Simulation summary

Task: estimate the r2SCAN result for PbCrPa2O8 in Cmmm.
Answer: mean electron mass 1.20 m_e

Task: estimate the r2SCAN result for RbPbIO6 in P6322.
Answer: quadrupole coupling size (O) 8.56 MHz and highest NQR line (O) 2.39 MHz